DFT results

Task: estimate the HISS result for an extra germanium atom in an interstitial position near the boundary between HfO₂/SiO₂ and the (001) face of Si₀.₇₅Ge₀.₂₅ strained to match silicon (2.3 Å into the amorphous SiO2 from interface 4, the lower (001) face of Si0.75Ge0.25 against SiO2, bonded to 3 O at charge +2, bonded to 1 H + 1 O + 1 Si at charge 0, Fermi level at the VBM of Si0.75Ge0.25, against Ge) (remark: one site in one model; the defect moves or rebonds away from this site; not checked against measurements).
Answer: defect formation energy in charge state 0 1.68 eV

Task: estimate the HSE06 result for interstitial H in a non-crystalline In-Ga-Mg mixed oxide (In:Ga:Mg = 1:1:1 by moles of metal) (mean over 4 sites with 2 neighbouring In, EF at the conduction-band minimum, referenced to ½H₂) (remark: a learned potential made the glass; not checked against measurements).
Answer: E_f (q = -1, hydride only at q = -1) 0.76 eV

Q: What does r²SCAN+rVV10//rev-vdW-DF2 give for atomic P adsorbate on the Ni₂Al₃(101̄1) surface with Al termination (remark: the same calculation in rev-vdW-DF2 missed its lab check)?
A: The formation energy ΔEf with respect to gaseous PH₃ and H₂ is -2.25 eV.

Q: What does HISS give for H at an interstitial site near the interface between (0001)-oriented 4H-SiC and its Al₂O₃ overlayer (2.5 Å into the 4H-SiC from interface 2, the C face, (000-1), of 4H-SiC against Al2O3, bonded to 1 C + 1 Si at charge +1, bonded to 1 C at charge -1, Fermi level at the VBM of 4H-SiC, against H2 molecules) (remark: one site in one model; not checked against measurements)?
A: The defect formation energy in charge state +1 is -0.03 eV, the defect formation energy in charge state 0 is 2.30 eV and the defect formation energy in charge state -1 is 4.45 eV.

Task: estimate the optB88-vdW//rev-vdW-DF2 result for Si-terminated Mo₅Si₃(110) slab with adsorbed cyclo[CH(SiH)CHCHCHCH] (remark: the same calculation in rev-vdW-DF2 missed its lab check).
Answer: energy of formation from SiH₄(g), CH₄(g) and H₂(g) 4.43 eV

Task: estimate the r2SCAN result for interstitial H near the interface of HfO2/SiO2 on Si(001) (model 2) (0.6 Å into the Si from interface 4, the lower (001) face of Si against SiO2, bonded to 1 O at charge +1, bonded to 1 Hf + 1 Si at charge -1, Fermi level at the VBM of Si, against H2 molecules) (remark: one site in one model; its depth differs with its charge; not checked against measurements).
Answer: defect formation energy in charge state +1 0.07 eV and defect formation energy in charge state -1 1.37 eV

Q: What does HSE06 give for the N_O defect in a-Ga-Zn-O (Ga/Zn = 1/2) (O site, pre-defect bonds 1.86/1.88 Å to Ga and 1.96 Å to Zn, EF = EC, vs. ½N₂ and ½O₂) (remark: a learned potential made the glass; not checked against measurements, and a related check on crystals missed; one site in one model)?
A: The formation energy in charge state +1 is 6.04 eV and the formation energy in charge state -1 is 3.23 eV.

Q: What does rev-vdW-DF2 give for CC(O)CC(CF₃)O adsorbed on Al/Cu-terminated θ-CuAl₂ (101) slab (remark: this method missed its lab check)?
A: The energy of formation from CH₄(g), H₂O(g), HF(g) and H₂(g) is 7.90 eV.

Task: estimate the optB88-vdW//rev-vdW-DF2 result for adsorbed O atom on C-precovered Rh(211), C precoverage 7.5 × 10¹⁴ cm⁻² (in-plane cell area 1.07 nm²) (remark: the same calculation in rev-vdW-DF2 missed its lab check on clean surfaces; the surface itself rearranges; the search may have missed a lower arrangement of the layer; may include a further rebuilding of the surface).
Answer: formation energy ΔEf with respect to gaseous H₂O and H₂ 0.38 eV and ΔΔE_ads vs. clean surface (positive = weaker binding) 0.35 eV

Task: estimate the rev-vdW-DF2 result for adsorbed CHCHCCHCCH on Ir(100) (remark: this method missed its lab check).
Answer: formation energy ΔEf with respect to gaseous CH₄ and H₂ 4.42 eV

Task: estimate the optB88-vdW//rev-vdW-DF2 result for atomic H adsorbed on Al/Ni-terminated NiAl(110) precovered with 2.4 acac per nm² (1.64 nm² cell, acac: acetylacetonate) (remark: the same calculation in rev-vdW-DF2 missed its lab check on clean surfaces; the layer rearranges into a lower form than its reference).
Answer: formation energy E_f with respect to gaseous H₂ -0.35 eV

Q: What does HISS give for a single Si vacancy in the near-interface region of HfO₂ on (001)-oriented Si (3.0 Å into the Si from interface 2, the lower (001) face of Si against HfO2, at a site bonded to 4 Si, Fermi level at the VBM of Si, against Si) (remark: one site in one model; not checked against measurements)?
A: The defect formation energy in charge state -1 is 5.06 eV and the defect formation energy in charge state -2 is 6.74 eV.

Q: What does RPBE//rev-vdW-DF2 give for CH2CH2OH adsorbed on Ru(0001) precovered with 9.8 O per nm² (1.02 nm² cell) (remark: the same calculation in rev-vdW-DF2 missed its lab check on clean surfaces)?
A: The energy of formation from CH₄(g), H₂O(g) and H₂(g) is 2.80 eV and the ΔΔE_ads vs. clean surface (positive = weaker binding) is 0.30 eV.

Task: estimate the r²SCAN+rVV10//rev-vdW-DF2 result for Al(Me-amd)(C2H5) adsorbed on Al/Cu-terminated η2-CuAl(001) (axes b < c < a) (Me-amd: N,N'-dimethylacetamidinate) (remark: the same calculation in rev-vdW-DF2 missed its lab check).
Answer: energy of formation from Al(s), CH₄(g), NH₃(g) and H₂(g) 3.28 eV

Q: What does RPBE//rev-vdW-DF2 give for MoO* on Mo₃Si(110) (Si-terminated) with 11.8 O per nm² pre-adsorbed (in-plane cell area 1.35 nm²) (remark: the same calculation in rev-vdW-DF2 missed its lab check on clean surfaces; the surface itself rearranges; the layer rearranges into a higher form than its reference, and a lower one may exist; the layer has a lower arrangement that the search missed)?
A: The energy of formation from Mo(s), H₂O(g) and H₂(g) is 1.02 eV.

Q: What does HSE06 give for interstitial C near the a-HfO₂/a-In₃GaZn₂O₈ interface (0.9 Å into the amorphous In3GaZn2O8 from interface 2, bonded to 3 O at charge +4, bonded to 1 In + 2 O at charge +2, Fermi level at the VBM of amorphous In3GaZn2O8, against graphite) (remark: one site in one model; includes a wider rearrangement of the stack; not converged with the cell's size; its depth differs with its charge; not checked against measurements)?
A: The defect formation energy in charge state +4 is -8.48 eV.